Ge-site Ga impurity at the 30-degree Shockley partial dislocation in germanium (Ge) (Fd-3m) (Burgers vector 1/6⟨112⟩, line along ⟨110⟩, glide plane (111), core structure: glide set, with its core atoms paired along the line, one defect per 16.1 Å of line) was studied in r2SCAN, where its nearest-neighbor distance of Ga in bulk, q = -1 equals 2.43 Å and its net charge on the gallium atom from Löwdin population analysis, for the bulk defect with total charge -1 equals -0.12 e.